{"compound": "monoclinic HfO2", "space_group": "P21/c", "system": "C on O's site next to interstitial Cu", "method": "DFT-HSE06", "remark": "a level of C_O–Cu_i may be missing", "transition level above valence band (0/-1) [eV]": 2.87, "transition level below conduction band (0/-1) [eV]": 2.81}
{"compound": "monoclinic Rb4ThMo4O16", "space_group": "C2/c, no. 15", "system": "substitutional Ho impurity at the Th site", "method": "DD-RSH-CAM", "remark": "4f levels left out", "transition level above valence band (+1/0) [eV]": 2.45, "transition level below conduction band (+1/0) [eV]": 4.80, "transition level above valence band (0/-1) [eV]": 2.69, "transition level below conduction band (0/-1) [eV]": 4.56}